DFT results

Compound & Case & Functional & Remark & Energy of the segregated solute minus that of the solute on an interstitial site in bulk Cu [eV] \\
\hline
B at the coincidence interface of Cu(111) with Ta-terminated WC-type TaN(0001) & substituting for Cu 1.1 Å from the interface plane, one solute atom per 0.66 nm², matched at 4:3 surface cells, rotated by 30°, TaN strained by -0.6% and -0.6% & r2SCAN meta-GGA & not checked against measurements; an idealized interface, with no sites tried inside the TaN & -1.26 \\